Computed values

[r2SCAN+D3(BJ)] BiI (F-43m) (remark: doubtful: it includes the strain energy of another functional's geometry): energy per atom referenced to form 1 in space group C2/m = 1045 meV/atom
[DFT-LDA] Hf4CN3 (C2/m), C2/m (form 2) before relaxation (remark: doubtful: it includes the strain energy of another functional's geometry): energy per atom referenced to form 1 in space group C2/m = -4.23 meV/atom
[DFT-LDA] gold monoselenide (P63mc) (remark: doubtful: it includes the strain energy of another functional's geometry): energy per atom referenced to form 1 in space group C2/m = 211.8 meV/atom